RPBE//rev-vdW-DF2 run on Ta(CH3NCH2)(N(CH3)2) adsorbed on N-terminated ε-TaN(10-11) (remark: the same calculation in rev-vdW-DF2 missed its lab check) finished: formation energy w.r.t. Ta(s) + CH₄(g) + NH₃(g) + H₂(g) = 3.50 eV
RPBE//rev-vdW-DF2 run on adsorbed CHCCHC(C)CHC on Ru(101̄1) (remark: the same calculation in rev-vdW-DF2 missed its lab check) finished: formation energy w.r.t. CH₄(g) + H₂(g) = 8.74 eV
rev-vdW-DF2 run on Mo(HN(CH3)2)(N(CH3)2)3(NH2) adsorbed on Mo/N-terminated β-Mo2N(001) (remark: this method missed its lab check) finished: formation energy w.r.t. Mo(s) + CH₄(g) + NH₃(g) + H₂(g) = 3.70 eV
rev-vdW-DF2 run on CH₂CCCHCHCHCC(ads) on IrAl(110) with Al/Ir termination (remark: this method missed its lab check) finished: formation energy w.r.t. CH₄(g) + H₂(g) = 9.82 eV
hybrid DFT (HSE06) run on missing O atom near the interface of amorphous Al₂O₃ with amorphous InGaZnO₄, interface 2, depth 4.2 Å into a-Al₂O₃, first shell of 3 Al, Fermi energy at the a-InGaZnO₄ VBM, molecular O₂ as reference (remark: one site in one model; not checked against measurements) finished: defect formation energy in charge state +1 = 2.48 eV
rev-vdW-DF2 run on AlFI on Al-terminated Al₃Ta(110) (remark: this method missed its lab check) finished: formation energy w.r.t. Al(s) + HF(g) + HI(g) + H₂(g) = -3.44 eV
hybrid DFT (HSE06) run on F interstitial in amorphous InGaZnO₄, site where it relaxes to a fluoride ion in the -1 charge state, F coordinated to Ga (1.90 Å) and Zn (2.07 Å), Fermi level at the CBM, relative to ½F₂ (remark: a learned potential made the glass; not checked against measurements; one site in one model) finished: formation energy in charge state -1 = -2.99 eV
optB88-vdW//rev-vdW-DF2 run on adsorbed CCO on Pt(111) (remark: the same calculation in rev-vdW-DF2 missed its lab check) finished: formation energy relative to CH₄(g), H₂O(g) and H₂(g) = 2.95 eV
optB88-vdW//rev-vdW-DF2 run on AlH(Me-amd) adsorbed on the Rh(111) surface, Me-amd: N,N'-dimethylacetamidinate (remark: the same calculation in rev-vdW-DF2 missed its lab check) finished: formation energy w.r.t. Al(s) + CH₄(g) + NH₃(g) + H₂(g) = 0.60 eV
optB88-vdW//rev-vdW-DF2 run on adsorbed OC(O)CFO on Cu(111) (remark: the same calculation in rev-vdW-DF2 missed its lab check) finished: formation energy ΔE_f with respect to gaseous H₂O, CH₄, HF and H₂ = 3.82 eV
hybrid DFT (HSE06) run on missing O atom near the interface of amorphous Al₂O₃ with amorphous In₃GaZn₂O₈, a-In₃GaZn₂O₈ side, 1.1 Å from interface 1, local coordination 1 Ga + 1 In + 1 Zn, Fermi level at the valence band maximum of a-In₃GaZn₂O₈, O₂ molecule reference (remark: one site in one model; a lower structure may be missing; not checked against measurements) finished: defect formation energy in charge state +2 = -2.40 eV
optB88-vdW//rev-vdW-DF2 run on BH2 adsorbed on Ir(111) precovered with 7.8 F per nm², 1.03 nm² cell (remark: the same calculation in rev-vdW-DF2 missed its lab check on clean surfaces) finished: formation energy w.r.t. BH₃(g) + H₂(g) = -2.05 eV, change in adsorption energy relative to the clean surface (positive = weaker binding) = -0.02 eV
hybrid DFT (HSE06) run on interstitial H near the interfaces of Hf₀.₅Zr₀.₅O₂ on an interfacial SiO₂ layer on Si(001), 2.0 Å into the amorphous Hf0.5Zr0.5O2 from interface 3, the second interface of SiO2 with Hf0.5Zr0.5O2, bonded to 1 O at charge +1, bonded to 1 Hf + 1 Zr at charge -1, Fermi level at the VBM of Si, against H2 molecules (remark: one site in one model; its depth differs with its charge; not checked against measurements) finished: defect formation energy in charge state -1 = 0.84 eV
r2SCAN+rVV10//rev-vdW-DF2 run on HCO(ads) on O-precovered Mo(110) with an O areal density of 10.7 × 10^14 cm⁻², slab cell with a surface area of 1.12 nm² (remark: the same calculation in rev-vdW-DF2 missed its lab check on clean surfaces; the layer has a lower arrangement that the search missed) finished: formation energy relative to CH₄(g), H₂O(g) and H₂(g) = 0.68 eV, change in adsorption energy relative to the clean surface (positive = weaker binding) = 0.43 eV
HISS run on substitutional fluorine impurity (F_O) in an amorphous oxide of In and Ga in the atomic ratio 3:1, O site originally coordinated by Ga (1.91 Å) and three In (2.20, 2.21, 2.33 Å), E_F at the CBM, referenced to ½F₂ and ½O₂ (remark: a learned potential made the glass; not checked against measurements; one site in one model) finished: formation energy in charge state +1 = -0.41 eV, formation energy in charge state -1 = 0.47 eV
RPBE//rev-vdW-DF2 run on Co(CH₃CH(CH₂)NC(CH₃)NCH(CH₃)CH₃)/CoSi(100) (Co/Si-terminated) (remark: the same calculation in rev-vdW-DF2 missed its lab check) finished: formation energy w.r.t. Co(s) + CH₄(g) + NH₃(g) + H₂(g) = 9.00 eV